First-principles data

DFT-HSE06 predicts that rhombohedral CsLi$_{2}$P in R-3m (at the lattice parameters of CsLi$_{2}$As) has a computed band gap of 1.4 eV.
r2SCAN+D3(BJ) gives monoclinic Bi$_{4}$Te$_{4}$SeS in P2/m a lattice constant a of 7.410 Å, a lattice constant b of 4.277 Å, a lattice constant c of 10.52 Å, a density of 7.467 g/cm³, a mean distance to the nearest neighbour of 3.031 Å and a β of the conventional cell of 103.6 °.
r2SCAN+rVV10 predicts that trigonal Zr$_{2}$SnS$_{5}$Se in P3m1 (pressure: 2 GPa) has a volume of 22 Å³ per atom.
WC gives tetragonal HfNiCu in I4mm a volume of 14 Å³ per atom.